DFT results

- Sc5In4Ge [P4/mmm], +1.5% biaxial strain in the (110) plane: DFT-PBEsol calculated band gap 0.0 eV
- NiZrO₃ [R3̄]: PBEsol+DMFT calculated band gap 4.2 eV
- ZrMn₆GaPb₅ [P6̄m2], at the lattice parameters of ZrMn₆GaGe₅: DFT-PBEsol net magnetic moment 0.8 μB per atom
- Pt₃Ga₂ [P3̄m1]: DFT (r2SCAN) volume 17 Å³ per atom
- 36H-SiC: DD-RSH-CAM calculated band gap 2.9 eV [experimental value: SiC (α, P63mc): band gap = 2.99 eV (300 K)]
- KPrCdSe₃ [Cmcm]: DFT-PBEsol formation energy -1.3 eV per atom
- Fe₂Ni₅Pd₅ [Pmm2], Pmm2-type order, 67% pairs of dissimilar atoms: PET-OMat-S (machine-learned potential) (remark: without LO-TO splitting) highest zone-center phonon frequency 253 cm⁻¹
- Ti₆W₅Al [Immm], ε = +3% along [100], all other strain components zero: EAM (force field) energy relative to the unstrained cell 14.80 meV/atom, uniaxial stress, positive in tension 9.182 GPa
- CaBi2ZrO6 [R3]: SevenNet-0 (machine-learned potential) (remark: without LO-TO splitting) highest zone-center phonon frequency 603 cm⁻¹
- MoRu₄Ge₃ [I4/mmm]: GAM volume 14 Å³ per atom
- Sc₄AgHg₂In [R3̄m]: DFT (r2SCAN) formation energy -0.5 eV per atom
- CsIF₂ [P6₃/mmc]: DFT (r2SCAN) mean electron effective mass 0.91 electron masses